Simulation summary

With r2SCAN, with independent particles, we obtain for pilsenite (Bi₄Te₃) (space group R3̄m) (gap: HSE06, wavelength: 248, period: 100, width: 30, height: 150) a refractive index n of the film at 248 nm of 0.64 and an optical constant k of the film at 248 nm of 1.84.
Calculations on AsBaFZn (space group P4/nmm) with r²SCAN yield an E_form of -2.09 eV/atom.
With r2SCAN+rVV10, we obtain for Ag2HgSiTe4 (space group I-42m) a compression modulus of 48 GPa.
With r²SCAN, we obtain for GeO₆Sn₂ (space group P4₂/mnm) a compression modulus of 220 GPa.
Calculations on Ge₂Sc (space group Cmcm) with r²SCAN yield a lowest principal value of ρe-ph at room temperature from r2SCAN with any correction for spin-orbit interaction of 13.58 micro-ohm cm.
With r²SCAN, we obtain for Ba₆In₂O (space group R3̄) a volume per atom of 40.0 Å³/atom.
With r2SCAN with independent particles and HSE06's gap, where absorption reaches 1 per μm, we obtain for O₃Sn₂ (space group R3̄) an absorption onset (α = 1 μm⁻¹) of 3.56 eV.
With HSE, we obtain for SrCa2(PO4)2 (space group R-3m) an E_form of -2.98 eV/atom.
With r2SCAN+rVV10, we obtain for the (100) surface of spinel MgSc2Se4 (space group Fd-3m) (another cut) (remark: may be polar) a surface energy γ of 0.84 J m⁻².
Calculations on MnO₃Ti (space group R3c) with Boltzmann equation in r2SCAN+U (remark: without scattering by spins) yield a κL,max/κL,min at room temperature from the r²SCAN+U phonon BTE of 1.03, a lowest directional κL at room temperature (r2SCAN+U, phonon BTE) of 7.41 W m⁻¹ K⁻¹ and an average κ_lat (r2SCAN+U, 300 K) of 7.54 W m⁻¹ K⁻¹.
With r²SCAN, we obtain for AgAlSe₄Zn₂ (space group I4̄2m) an E_form of -0.79 eV/atom.
With Ziman's formula (on r2SCAN's electron-phonon coupling, with PBEsol's spin-orbit correction), we obtain for Re7B3 (space group P63mc) a relative increase in electron-phonon resistivity with temperature at room temperature in r²SCAN (spin-orbit correction included, if any) of 0.368 % per K.
Calculations on InSb₂Te₄ (space group R3̄m) with r2SCAN+rVV10 yield a hyperbolic bandwidth of 0.00 eV, a metric chroma (C*) of 7, a L* colour parameter of 83, an a* of 0.00, a b* of -7 and a smallest principal plasma frequency ħω_p of 2.83 eV.
Calculations on La₂O₄Pt (space group Cmce) with r²SCAN yield a shear modulus μ of 30 GPa and a Young's modulus of 85 GPa.
Calculations on GaLuO₃ (112̄0) (space group P6₃cm) with r²SCAN yield a surface energy γ of 1.03 J m⁻².
With r2SCAN+rVV10, we obtain for orthorhombic Bi₂Nb₂O₉Sr an E_form of -2.55 eV/atom.
With r²SCAN, we obtain for FeTa₈ (100) (space group I4/mmm) an E_vac − EF of 3.90 eV.
Calculations on Ag2CuCoO4 (space group P2/m) with r2SCAN+U+rVV10 yield a total magnetic moment per atom of 0.00 Bohr magnetons per atom.
With HSE, we obtain for BaSr3Zr4Se12 (space group Pm) a calculated band gap of 0.87 eV.
With r²SCAN, we obtain for As₂BaIn₂ (space group P2/m) an E_form of -0.82 eV/atom.
Calculations on MgZn2BeO4 (space group Pmn21) with r²SCAN yield a ρ of 4.58 g/cm3, a decomposition energy ΔEd (compound minus competing phases) of 54 meV/atom and an energy of cohesion of 4.73 eV/atom.
Calculations on MnTa4S8 (space group P63/mmc) with r2SCAN+rVV10 yield an E_form of -1.28 eV/atom.
With r²SCAN, we obtain for the (10-10) surface of Hf2TlC (space group P63/mmc) a surface energy γ of 1.84 J m⁻².
With r²SCAN, we obtain for Ga₃Li₃Pd₂ (space group R3m) a shear modulus μ of 33 GPa and a Young's modulus of 89 GPa.